DFT results

r²SCAN gives orthorhombic TaFeGe [Pnma] a V_zz at the Ta nucleus of -5.70 ×10²¹ V/m², an EFG asymmetry (Ta) of 0.30, a magnitude of the Ta quadrupole coupling constant of 437 MHz, a highest zero-field quadrupole resonance frequency of the Ta nuclei of 92.8 MHz, a V_zz at the Fe nucleus of -1.64 ×10²¹ V/m² and an EFG asymmetry (Fe) of 0.56.
r²SCAN gives Y5Nb2O12 [C2/m] an Y 4d orbital occupancy per atom of 1.1, a mean energy of the filled yttrium 4d states measured from the valence band edge of -4.38 eV, a Nb 4d orbital occupancy per atom of 2.7, a mean energy of the filled niobium 4d states measured from the valence band edge of -5.56 eV, an O 2p orbital occupancy per atom of 4.9 and a mean energy of the filled oxygen 2p states measured from the valence band edge of -4.13 eV.
r²SCAN gives tetragonal Ti₄Fe₃Ru [P4/mmm] a bulk elastic modulus of 211 GPa.
r2SCAN+rVV10 gives monoclinic LaMgInBi₃ [P2₁/m] an average partial charge on lanthanum by Bader partitioning of 1.49 e, an average partial charge on magnesium by Bader partitioning of 1.52 e, an average partial charge on indium by Bader partitioning of 0.12 e and an average partial charge on bismuth by Bader partitioning of -1.05 e.
r²SCAN gives Cu3SiSeS3 [Cm] an imaginary part of the interband dielectric function at 3 eV of 1.6 and an imaginary part of the interband dielectric function at 5 eV of 8.3.
r²SCAN gives orthorhombic CaPt₅Si₃ [Cmcm] a ρλ along the worst axis of 33.2 ×10⁻¹⁶ Ω m².
r2SCAN+rVV10 gives trigonal TbPuPBr₂ [P3m1] an imaginary part of the interband dielectric function at 3 eV of 6.0 and an imaginary part of the interband dielectric function at 5 eV of 3.9.
r²SCAN gives tetragonal CeMgPa₂O₈ [I-4m2] an average partial charge on cerium by Bader partitioning of 2.40 e, an average partial charge on magnesium by Bader partitioning of 1.80 e, an average partial charge on protactinium by Bader partitioning of 2.98 e and an average partial charge on oxygen by Bader partitioning of -1.27 e.
r2SCAN+rVV10 predicts that CaSnI4 [P2/m] has a calculated lowest direct bandgap of 2.75 eV and a calculated E_g (with SOC) of 2.47 eV.
HSE predicts that tetragonal GeOSe [P-4] has a calculated band-gap energy of 2.73 eV.
r²SCAN gives hexagonal In₂BP₃O₁₂ [P6₃/m] a V_zz at the In nucleus of -0.80 ×10²¹ V/m², an EFG asymmetry (In) of 0.00, a magnitude of the In quadrupole coupling constant of 14.9 MHz, a highest zero-field quadrupole resonance frequency of the In nuclei of 2.48 MHz, a V_zz at the B nucleus of 2.38 ×10²¹ V/m² and an EFG asymmetry (B) of 0.00.
r2SCAN+U+rVV10 gives orthorhombic VOCl [Pmmn] an in-plane electron mass of 3.1 m₀, an electron effective mass m_n* (density of states) of 8.8 m₀, a CB effective density of states at 300 K of 6.6e+20 cm^-3, a CB1–CB2 separation within the CBM spin channel of 0.02 eV, a hole eff. mass of 7.2 m₀ and an effective mass of holes within the layers of 5.5 m₀.
r²SCAN gives KLuP2O7 [P21/c] a calculated band-gap energy of 5.81 eV.
r²SCAN predicts that trigonal RbNaHgF₆ [P312] has a bulk elastic modulus of 22 GPa.
r2SCAN shifted to the HSE06 gap gives monoclinic RbIrO₄ [C2/c] a refractive index n along [010] at λ = 589 nm of 2.03, a c-axis refractive index at 589 nm of 2.33 and a RI (589 nm, ⊥ bc plane) of 2.53.
r²SCAN gives SrYPt2Zn2 [P-3m1] a plasma frequency ω_p of 4.66 eV, an rms electron group velocity at E_F of 5.03 ×10⁵ m/s, a product of resistivity and mean free path of 13.2 ×10⁻¹⁶ Ω m², a lowest plasma frequency ω_p of 3.07 eV, a plasma frequency along the direction where it is highest of 5.28 eV and a resistivity–mean free path product along the best axis of 11.0 ×10⁻¹⁶ Ω m².
HSE gives tetragonal Zr₂TiPt₄Sb₄ [I-42m] a calculated lowest direct bandgap of 1.72 eV, a calculated E_g (with SOC) of 1.11 eV and a calculated SOC-corrected minimum direct gap of 1.61 eV.
r2SCAN+rVV10 predicts that monoclinic CsPbHgBr₅ [C2/c] has an energy above hull (E_hull) of 62 meV per atom, a cohesive energy of the solid of 2.59 eV/atom, a crystal density of 5.02 g/cm³ and an E_form (SOC) of -1.048 eV/atom.
r²SCAN predicts that KCdB3O6 [C2/c] has a K 3p orbital occupancy per atom of 6.0, a mean energy of the filled potassium 3p states measured from the valence band edge of -11.15 eV, a Cd 4d orbital occupancy per atom of 9.9, a mean energy of the filled cadmium 4d states measured from the valence band edge of -5.73 eV, a B 2p orbital occupancy per atom of 1.1 and a mean energy of the filled boron 2p states measured from the valence band edge of -4.80 eV.
r²SCAN gives Ni4CuZn3 [R-3m] a calculated band-gap energy of 0.00 eV.
r²SCAN predicts that trigonal SrTiIrO₆ [P312] has a V_zz at the Sr nucleus of -4.68 ×10²¹ V/m², an EFG asymmetry (Sr) of 0.04, a magnitude of the Sr quadrupole coupling constant of 34.5 MHz, a highest zero-field quadrupole resonance frequency of the Sr nuclei of 5.75 MHz, a V_zz at the Ti nucleus of 1.04 ×10²¹ V/m² and an EFG asymmetry (Ti) of 0.00.
HSE predicts that monoclinic NbVO₄ [C2/c] has a max. abs. magnetic moment per V atom (within atomic spheres) of 1.50 μ_B.
r²SCAN predicts that orthorhombic NiZn₂Al [Pmmn] has a V_zz at the Ni nucleus of -0.27 ×10²¹ V/m², an EFG asymmetry (Ni) of 0.28, a magnitude of the Ni quadrupole coupling constant of 1.06 MHz, a highest zero-field quadrupole resonance frequency of the Ni nuclei of 0.536 MHz, a V_zz at the Zn nucleus of -0.85 ×10²¹ V/m² and an EFG asymmetry (Zn) of 0.70.
r2SCAN+rVV10 predicts that Rb3Ca2CuCl9 [C2/m] has an effective mass of electrons of 7.20 m₀.
r²SCAN predicts that PtIn5 [P21/m] has a density of states at the Fermi level with spin-orbit coupling of 0.38 per eV per atom.
r2SCAN+rVV10 gives C8H12O2 [P-1] an average partial charge on carbon by Bader partitioning of 0.21 e, an average partial charge on hydrogen by Bader partitioning of 0.07 e and an average partial charge on oxygen by Bader partitioning of -1.24 e.
r²SCAN predicts that rhombohedral Zn₂AlCr₃S₈ [R-3m] has a bulk-to-shear modulus ratio of 1.96, a longitudinal wave velocity of 6.51 km s⁻¹, a shear wave velocity of 3.58 km s⁻¹, a Debye sound velocity v_D of 3.99 km s⁻¹, a characteristic Debye temperature Θ of 455 K and a minimum lattice thermal conductivity of 1.1 W/mK.
r²SCAN predicts that monoclinic Hf₃FeSi₃ [C2/m] has a Hf 5d orbital occupancy per atom of 3.2, a Hf 5d-band center vs. E_F (occupied states) of -2.60 eV, a Fe 3d orbital occupancy per atom of 7.0, a Fe 3d-band center vs. E_F (occupied states) of -2.14 eV, a Si 3p orbital occupancy per atom of 3.0 and a Si 3p-band center vs. E_F (occupied states) of -3.88 eV.
r2SCAN+rVV10 gives trigonal KTlTcBr₆ [P-31c] a mean energy of the filled technetium 4d states measured from the valence band edge of -2.92 eV, a Br 4p orbital occupancy per atom of 5.4 and a mean energy of the filled bromine 4p states measured from the valence band edge of -1.92 eV.
r²SCAN gives tetragonal Ag₉Zn₂Sn [P4/mmm] an average interband ε₂ between 800 and 2500 nm of 36.
r²SCAN predicts that orthorhombic LaPt₂In [Amm2] has an In 5s orbital occupancy per atom of 1.2, an In 5s-band center vs. E_F (occupied states) of -6.03 eV, an In 5p orbital occupancy per atom of 2.0 and an In 5p-band center vs. E_F (occupied states) of -3.17 eV.
HSE gives tetragonal TiRh₄ [I4/m] a calculated band-gap energy of 0.00 eV.